First-principles data

* anti-K2NiF4-type Ca<sub>4</sub>Bi<sub>2</sub>O: r2SCAN+rVV10 minimum optical phonon frequency ω<sub>min</sub> at the Γ point (imaginary modes negative) 62.60 cm⁻¹
* Ge3Sn in P-3m1: PBE ρ 5.194 g/cc, average nearest-neighbor distance ⟨d<sub>NN</sub>⟩ 2.542 Å, a-axis length 4.231 Å, c-axis length 13.88 Å, avg. NN distance at the Sn site (4 neighbors) 2.649 Å
* molybdenum monocarbide in F-43m: rev-vdW-DF2 calculated bandgap 0.00 eV; vs lab value: MoC (phase not stated): band gap = 0 eV (a metal, no gap)
* Ag<sub>11</sub>CuSn<sub>4</sub> in Pm, -3% biaxial strain in the (001) plane: SevenNet-0 (machine-learned potential) energy relative to the unstrained structure 5.578 meV/atom, mean in-plane stress σ<sub>∥</sub> (positive = tensile) -1.434 GPa